At the PBEsol on HSE06 geometries level, In substituting for Ga next to B substituting for Ga (InGa–BGa) in wurtzite gallium nitride (charge +1, spin 1/2, about C1 symmetry, nucleus: Ga with 4 N at 1.91 to 1.93 Å, 1.93 Å from the atom with the most spin) shows a ⁶⁹Ga quadrupolar coupling constant C$_Q$ of 9.93 MHz and a ∫(ρ↑ − ρ↓) dV over the atom's Voronoi cell of -0.001 electrons.